With DD-r²SCANH with spin-orbit coupling, we obtain for cubic ordered In0.875Al0.125P (F-43m) a computed band gap of 1.85 eV.

Calculations on orthorhombic hafnium indium nitride Hf3InN (Cmcm) with the RPA on formation and cohesion (on r²SCAN's orbitals) yield an atomisation energy per atom within the random phase approximation (RPA) of 6.10 eV/atom.

Calculations on the (102) surface of Co2ZnSi (P4/mmm) with DFT-r2SCAN yield an E_ad (intact H2O, r2SCAN) of -0.36 eV.

With DFT-r2SCAN, we obtain for the (110) orthorhombic yttrium nickel silicide YNi4Si surface (Cmmm) (without spin polarization) a γ_surf of 1.97 J/m2.

With DFT-r2SCAN, we obtain for orthorhombic calcium aluminum antimonide Ca5Al2Sb6 (Pbam) a G-modulus of 26 GPa and a modulus of elasticity of 65 GPa. When it is measured, the shear modulus is 24.8 GPa (speed of sound).

Calculations on stannite Ag2ZnGeS4 (elements: Ge and Zn) with DFT-r2SCAN yield a lowest E_f(Ge_Zn + Zn_Ge) of 1.30 eV.

Calculations on orthorhombic tantalum platinum telluride TaPtTe5 (Pmma) with r²SCAN+D4 yield a total magnetic moment per atom of 0.00 μB/atom.

With DFT-r2SCAN, we obtain for BiPd2Te2 (P63/mmc) an atomic volume of 24.5 A^3/atom.

With DFT-r2SCAN, we obtain for cubic Sr4Al6O12Te (I-43m) an atomic volume of 18.0 A^3/atom.

With r²SCAN+rVV10, we obtain for triclinic lead sulfide Pb2S5 (P1) a G-modulus of 16 GPa and a modulus of elasticity of 42 GPa.

With r²SCAN, from the Fermi surface, we obtain for Ir4Zn3Si (I4/mmm) a ⟨ħω_p⟩ of 6.59 eV.

With DFT-r2SCAN, we obtain for tetragonal molybdenum boride Mo3B2 (P4/mbm) an adsorption energy of H2O relative to that of NH3 at the r²SCAN level of 0.385 eV.

With HSEsol, we obtain for monoclinic La2SbH3 (C2/m) an atomic volume of 18.1 A^3/atom.

Calculations on tetragonal strontium iron aluminum oxide Sr2FeAlO6 (P4/mmm) with DFT-r2SCAN yield an atomic volume of 10.9 A^3/atom.

With DFT-HSE06, we obtain for trigonal Ge3N4 (P31c) a computed smallest direct gap of 3.88 eV, a bandgap calculated with spin–orbit coupling (SOC) of 3.83 eV, a density ρ of 5.25 g/cm3 and an E_compound − E_competing phases of -87 meV per atom. Measurements on Ge3N4 (P31c) find a density of 5.25 g/cm³ (α).

With r²SCAN+rVV10, we obtain for tetragonal ordered Ga0.5Al0.5P (P-4m2) an E_f of -0.61 eV/atom.